DFT results

formula	symmetry	system	theory	result
AuAgCl6	P312	+3.38% shear strain between [0001] and [1-100]	PBEsol	lowest optical phonon at the zone centre (negative if imaginary) 38.68 cm⁻¹
ZnSr2Ba	#99	-	PBEsol	lowest optical phonon at the zone centre (negative if imaginary) 49.97 cm⁻¹; resistivity from phonons at 300 K (in the basal plane) 47.88 μΩ cm; resistivity from phonons at 300 K (along c) 50.76 μΩ cm; electron-phonon coupling constant λ 0.365; electrons' mean free path at 300 K 5.497 nm